InGaZnO₄ (amorphous, low density, 5.53 g/cm³), O atom (bonded to 3 In and 1 Zn; 2.69 Å from the defect) at an O vacancy holding two H (charge 0; as two H on metals; the missing O was bonded to 3 In and 1 Ga; nearest metals Ga at 1.9 Å, In at 2.3 Å, In at 2.4 Å, In at 2.8 Å and In at 3.6 Å) | DFT-r2SCAN (remark: not checked against measurements; a learned potential made the glass; includes a lasting rearrangement of the glass; with the core hole its sign may differ) | initial-state O 1s binding-energy shift (relative to its element's mean in the defect-free film) 0.12 eV | initial-state O 1s binding-energy shift (relative to the same atom without the defect) 0.15 eV